DFT results

| compound | theory | result |
|---|---|---|
| CHCH2CH2C/Ir(111) adsorption system | rev-vdW-DF2 | shortest adsorbate-to-substrate C–Ir bond distance 1.98 angstrom; d_max(C-C) within the adsorbate 1.54 angstrom; longest C-H bond length in the adsorbate 1.11 angstrom |
| CH3CHNCH3 on the Al/Ir-terminated (110) surface of IrAl | rev-vdW-DF2 | shortest adsorbate-to-substrate C–Ir bond distance 2.15 angstrom; shortest adsorbate-to-substrate N–Al bond distance 1.94 angstrom; shortest adsorbate-to-substrate N–Ir bond distance 2.20 angstrom; C–C bond length in the adsorbate 1.52 angstrom; longest C-N bond length in the adsorbate 1.49 angstrom |
| CH2CHC on the Si-terminated IrSi(011) surface (axes b < a < c) | rev-vdW-DF2 | shortest adsorbate-to-substrate C–Ir bond distance 2.01 angstrom; shortest adsorbate-to-substrate C–Si bond distance 1.91 angstrom; d_max(C-C) within the adsorbate 1.51 angstrom; carbon–hydrogen bond length in the adsorbate 1.10 angstrom |